r²SCAN ΔSCF on r²SCAN+rVV10 geometries gives a surface O atom (bonded to Hf, and to Hf of the adsorbate; 0.1 Å above the adsorbate-free surface's top heavy atom) beside the adsorbed product of the step (O)2HfCl2* + H2O → (O)2HfCl(OH)* + HCl (earlier: HfCl4 binds at O-H and loses Cl as HCl, then the grafted group loses Cl as HCl to another O-H) on hydroxylated monoclinic HfO2(-111), with 2.3 terminal OH and 2.3 bridging OH per nm² (coverage 0.76 per nm²) (remark: its lab check passed, but had no case like this; the product may have lower forms) an O 1s BE (vs. E_vac of the adsorbate-free surface, one-point calibration to experiment) of 535.09 eV, a binding energy offset of the oxygen 1s photoemission peak from the substrate's own peak of -0.11 eV, an initial-state part of BE(O 1s) − BE(substrate O 1s) of -0.30 eV and an O 1s final-state shift vs. the substrate line of 0.19 eV.
r²SCAN+rVV10 gives a free-standing (101) film of 4 cation layers cut from polar orthorhombic (Pca21) Hf0.5Zr0.5O2 (polar axis c, Hf and Zr in alternate planes, with 3 H2O taken up on each face and 1 × (H⁺ taken off on the positive face and H⁺ added on the negative face) per 37 Å² cell) (remark: not checked against measurements) a bulk-referenced out-of-plane strain between cation planes 1 and 2 (labeled from the face with positive bound polarization charge) of -7.4 %, a bulk-referenced out-of-plane strain between cation planes 2 and 3 (labeled from the face with positive bound polarization charge) of 3.4 % and a bulk-referenced out-of-plane strain between cation planes 3 and 4 (labeled from the face with positive bound polarization charge) of -1.7 %.
ωB97M-V//r²SCAN+rVV10 predicts that the reaction Ru(EtCp)* + H2 → RuH* + EtCpH on hydroxylated monoclinic ZrO2(-111), with 4.5 bridging OH per nm², carrying the product of O-H* + Ru(EtCp)2 → O-Ru(EtCp)* + EtCpH (1.33 nm² cell) (remark: not checked against measurements; the precursor's own reaction is doubtful) has a ΔE_r for forming the adsorbed products from the non-interacting reactants of 0.06 eV, a reaction energy to the fully separated products, referenced to the separated reactants of 2.79 eV and a byproduct desorption energy, E_des of 2.73 eV.
HSE06 predicts that an O vacancy near the interface of amorphous HfO2 on amorphous InGa3Zn2O8 (6.3 Å into the amorphous InGa3Zn2O8 from interface 2, at a site bonded to 3 Ga + 1 Zn) (remark: one site in one model) has a net spin magnetic moment in charge state +2 of 0.00 μ_B and a min. Ga-Zn distance across vacancy (charge state +2) of 3.01 Å.